r2SCAN run on tetragonal Li2DyZrF8 [I-4, tetragonal] finished: dNN(Li–F) = 1.88 Å, dNN(Zr–F) = 2.21 Å, dNN(Dy–F) = 2.26 Å
r2SCAN run on M'-LuTaO4 finished: dNN(Ta–O) = 1.87 Å, dNN(Lu–O) = 2.23 Å
r2SCAN+rVV10 run on monoclinic GaSnICl4 [C2/m, monoclinic] finished: dNN(Ga–Cl) = 2.17 Å, dNN(Sn–Cl) = 2.87 Å, dNN(Sn–I) = 2.92 Å
r2SCAN run on NiPt4 [I4/m] finished: distance between nearest platinum atoms = 2.71 Å, dNN(Ni–Pt) = 2.72 Å
r2SCAN+U run on BaMnF4 [Cmc21] finished: dNN(Mn–F) = 2.07 Å, dNN(Ba–F) = 2.60 Å
r2SCAN+U run on orthorhombic V3O5F [Pmn21, orthorhombic] finished: dNN(V–O) = 1.74 Å, dNN(V–F) = 2.07 Å
r2SCAN+rVV10 run on beta-GaSe [P63/mmc] finished: distance between nearest gallium atoms = 2.43 Å, dNN(Ga–Se) = 2.46 Å
r2SCAN run on monoclinic Mn3O(PO4)3 [P21/m, monoclinic] finished: dNN(P–O) = 1.50 Å, dNN(Mn–O) = 1.85 Å